DFT results

bare (100) face of TiN, surface Ti atom (bonded to 5 N, and to Co of the adsorbate; 0.1 Å below the adsorbate-free surface's top heavy atom) beside intact adsorbed CoCp(CO)2, coverage 0.86 per nm² by RPBE ΔSCF on r2SCAN+rVV10 geometries (remark: its lab check passed, but had no case like this; partly dissociated, with a bond stretched by over 18%) → core-level Ti 2p3/2 binding-energy shift (relative to the substrate's own line) 0.14 eV
AuAl (P2_1/m, no. 11), native Au interstitial, cell with β = 92° by r²SCAN (remark: not checked against measurements) → migration volume (across (100)) 1.8 Å³, Vineyard attempt frequency (across (100)) 3.6 THz, magnitude of the saddle's imaginary frequency (across (100)) 0.7 THz
bare Ru(0001), reaction Ru(tmm)(CO)3 → Ru(tmm)(CO)2* + CO* (Ru(tmm)(CO)3 = tricarbonyl(trimethylenemethane)ruthenium) at a full inhibitor layer of methanethiol (bound by MeSH → CH3S* + ½ H2; 6.3 per nm²), 1.57 nm² cell, gas at 10 Pa by transition-state theory on optB88-vdW//r2SCAN+rVV10 (remark: not checked against measurements; a spectator ligand has slipped on or left its metal; from a constrained structure, not a true saddle; the inhibitors move aside, over an unknown barrier; the top may be a constrained point on the way into the layer; with estimated vibrations) → log10 of the reverse rate constant in s⁻¹ (250 °C) 2.1
SiMe3(NHSiMe3) adsorbed on Si(111), with one CH3 on each top Si atom, coverage 0.87 per nm², intact by r2SCAN+rVV10 (remark: not checked against measurements) → adsorption energy (negative if bound) -0.43 eV
tetragonal (P42/nmc) ZrO2 doped with Ta on 12.5% of the cation sites and charge-compensating vacancies on 3.12% of the cation sites, stress-free, one quasi-random Zr27Ta4O64 cell by HSE06 (remark: the same calculation in r2SCAN+rVV10 missed its lab check; the tetragonal cell is distorted, and is tetragonal only on average) → mean static permittivity (at fixed strain) 37.4, lowest principal static permittivity (at fixed strain) 22.7, middle principal static permittivity (at fixed strain) 39.6, highest principal static permittivity (at fixed strain) 50.0
Si-H bond breaking by aqueous HF2⁻ etchant on silicon (Si(SiH3)2(OH)-H cluster model), 3 further explicit waters, etchant at 1 mol/L, associative path by ωB97M-V/SMD//B3LYP-D4 (remark: this method missed its lab check; the change with temperature is unreliable) → Gibbs energy barrier at 80 °C (largest rise from the reactants or any minimum reached first) 61.4 kJ/mol, log10 of the Eyring rate per bond in s⁻¹ (80 °C, 1 mol/L of etchant) 3.8
SnF4(001) slab, reaction Sn* + 4 F* + 4 Sn(acac)2(g) → Sn vacancy + Sn(acac)4(g) + 4 SnF(acac)(g) at a top Sn atom (originally bonded to 6 F), 1.65 nm² cell by ωB97M-V//r2SCAN+rVV10 (remark: r2SCAN+rVV10 missed its lab check on which materials etch) → overall reaction energy per atom removed 3.76 eV
reaction RhF6(g) + 5/2 SiH2Cl2(g) → RhSi(s) + 3/2 SiF4(g) + 5 HCl(g) by optB88-vdW//rev-vdW-DF2 (remark: this method missed its lab check, putting depositions too far uphill) → electronic reaction energy -12.49 eV, reaction free energy with each gas at 1 bar (200 °C) -14.22 eV, reaction free energy with each gas at 1 bar (300 °C) -14.57 eV, reaction free energy with each gas at 1 bar (400 °C) -14.91 eV
rutile-structured TiO2 with Ti-site Si substitution (4 in 8 f.u.), one quasi-random cell, stress-free, space group Cm, the ideal rutile cell's axes a ≤ b, single domain at 0 K and fixed strain by LDA (remark: the same calculation in r2SCAN+rVV10 missed its lab check; the cell is polar, so this may be a frozen ferroelectric's response; undoped rutile TiO2 comes out much too soft) → mean static permittivity 31.7, static permittivity along a 32.0, static permittivity along b 32.0, static permittivity along c 31.0
an isolated pair of neutral C and Ne atoms, lowest electronic state found, relative to the separate atoms by scalar-relativistic LDA (remark: not checked against measurements) → interaction energy (2.2 Å apart) -0.095 eV, interaction energy (2.4 Å apart) -0.089 eV
clean (110) surface of molybdenum, reaction EtSH → C2H5S* + H* (by C-H scission; EtSH = ethanethiol), 1.12 nm² cell, gas at 10 Pa by transition-state theory on optB88-vdW//r2SCAN+rVV10 (remark: r2SCAN+rVV10 missed its lab check on sticking probabilities; assumes that the H is carried off; with estimated vibrations) → log10 of the net rate per site in s⁻¹, ignoring competing reactions (150 °C) 4.3, log10 of the net rate per site in s⁻¹, ignoring competing reactions (250 °C) 4.5, log10 of the net rate per site in s⁻¹, ignoring competing reactions (350 °C) 4.4, log10 of the net rate per site in s⁻¹, ignoring competing reactions (450 °C) 4.4
a-SiO2 with a surface OH coverage of 4.1 per nm², reaction [C8H11O2Si]* + Mo(CO)6 → [C8H11O2Si]Mo(CO)5* + CO at a full inhibitor layer of trimethoxy(phenyl)silane (bound by SiPh(OMe)3 + H* → SiC8H11O2* + CH4O; 2.1 per nm²), 1.45 nm² cell by r2SCAN+rVV10 (remark: not checked against measurements; one patch of a glass that a learned potential made; the slab has a lower form) → transition-state energy (relative to the separated reactants) 0.63 eV, activation barrier (from the adsorbed state) 1.26 eV, reaction energy (from the separated reactants to the adsorbed products) 0.15 eV, reaction energy (from the separated reactants to the separated products) 0.40 eV